r²SCAN+rVV10 gives triclinic C15H10ClFO (P-1, triclinic) an energy offset between the first and second valence bands of 0.22 eV.

r²SCAN+rVV10 gives monoclinic C12H18N4 (P2_1/c, monoclinic) an energy offset between the first and second valence bands of 0.00 eV.

r2SCAN predicts that orthorhombic Rb2AgBrF8 (Immm, orthorhombic) has an energy offset between the first and second valence bands of 0.95 eV.

r²SCAN+rVV10 predicts that monoclinic Rb2Na2ThS4 (C2/m, monoclinic) has an energy offset between the first and second valence bands of 0.00 eV.

r2SCAN predicts that triclinic Rb4TiO4 (P-1, triclinic) has an energy offset between the first and second valence bands of 0.00 eV.

r2SCAN gives triclinic Ca4ZrTi3Si4O20 (P-1, triclinic) an energy offset between the first and second valence bands of 0.01 eV.

r²SCAN+rVV10 predicts that Cs4V2O3S4 (Pnma) has an energy offset between the first and second valence bands of 0.00 eV.

r2SCAN predicts that monoclinic ZrNbO4 (C2/m, monoclinic) has an energy offset between the first and second valence bands of 2.94 eV.

r2SCAN gives tetragonal aluminum monoxycarbide (P-4m2, tetragonal) an energy offset between the first and second valence bands of 1.14 eV.

r²SCAN+rVV10 predicts that monoclinic RbNaIn2Br4 (P2/m, monoclinic) has an energy offset between the first and second valence bands of 0.69 eV.

r²SCAN+rVV10 predicts that hexagonal KAgClF (P6_3mc, hexagonal) has an energy offset between the first and second valence bands of 0.00 eV.

r²SCAN+rVV10 predicts that triclinic C12H10Cl2N2O4Pd (P-1, triclinic) has an energy offset between the first and second valence bands of 0.44 eV.

r²SCAN+rVV10 gives monoclinic Ag2P2O5F2 (C2/c, monoclinic) an energy offset between the first and second valence bands of 0.00 eV.

r²SCAN+rVV10 gives tetragonal BaLaSe2F (P4/nmm, tetragonal) an energy offset between the first and second valence bands of 0.00 eV.

r2SCAN gives KUSbO6 (Ima2) an energy offset between the first and second valence bands of 0.01 eV.

r2SCAN predicts that trigonal K3NaCu2H6 (P-3m1, trigonal) has an energy offset between the first and second valence bands of 0.00 eV.